Calculated properties

Q: What does hybrid DFT (HSE06) give for a substitutional Sc impurity at the Ga site (ScGa) in gallium(III) arsenide (GaAs) (neutral) (remark: from a small supercell, whose images affect the defect strongly)?
A: The Sc–As interatomic distance (4 closest As neighbours) is 2.59 Å and the stretching force constant between scandium and each of its 4 nearest arsenic atoms is 7.0 eV/Å².